1. CdAlTlTe₄ in I4̄, No. 82: SevenNet-l3i5 (machine-learned potential) V/N 36 Å^3/atom
2. CrFePtPd in Pmm2, No. 25: rSCAN N(E) within ~0.4 eV of E_F 0.793 states/eV per atom, maximum local spin moment 3.384 Bohr magnetons
3. ordered In₀.₅Ga₀.₅Sb in P3m1, No. 156: PBE (remark: without LO-TO splitting) highest optical phonon frequency at Γ 194 cm-1
4. CuAlSb₄O₁₂ in P2/m, No. 10: SevenNet-l3i5 (machine-learned potential) incompressibility 133 GPa